Simulation summary

Crystal & Space group & System & Functional & Remark & ΔEf [eV] \\
\hline
Cd3ZnS2Se2 & P1, no. 1 & neutral zinc vacancy, 32-atom cell, μi = μi(pure element) & PBE+D3(BJ) & doubtful: it includes the strain energy of another functional's geometry & 3.62 \\
W3MoSSe7 & P3m1, no. 156 & neutral tungsten vacancy (site 3 of 3), 36-atom cell, μi = μi(pure element) & DFT (PBE) & doubtful: it includes the strain energy of another functional's geometry & 4.94 \\
Zr3MoC4 & R-3m, no. 166 & neutral molybdenum antisite on the zirconium site (site 1 of 2), 32-atom cell, μi = μi(pure element) & r2SCAN meta-GGA & - & 2.12 \\
fluorite-type LuH2 & Fm-3m, no. 225 & neutral hydrogen interstitial, 24-atom simulation cell, H-rich chemical potentials & DFT (PBE) & doubtful: it includes the strain energy of another functional's geometry & -0.25 \\
Cd2SSe & R-3m & neutral Cd interstitial, 28-atom cell, from the pure elements & PBE+D3 & doubtful: it includes the strain energy of another functional's geometry & 2.19 \\
Zr3TaC4 & R-3m & neutral Zr vacancy (site 2 of 2), 32-atom cell, from the pure elements & DFT (PBE) & - & 8.70 \\
Ga4SbAs3 & P3m1 & neutral Ga vacancy (site 4 of 4), 32-atom cell, from the pure elements & PET-OMat-S (machine-learned potential) & - & 1.60 \\
HfZr3TiN5 & R3m, no. 160 & neutral nitrogen vacancy (site 1 of 5), 40-atom cell, μi = μi(pure element) & r²SCAN+SOC & doubtful: it includes the strain energy of another functional's geometry & 3.53 \\